Q: What does DFT (LDA) give for MnNi2Sb in P4/mmm (P4/mmm order with 67% unlike pairs)?
A: The density is 9.718 g/cm³ and the mean nearest-neighbour (NN) spacing is 2.609 Å.

Q: What does PBE+D3(BJ) give for CuAu-I Ga0.5Al0.5As?
A: The atomic volume is 22.9 Å3/atom.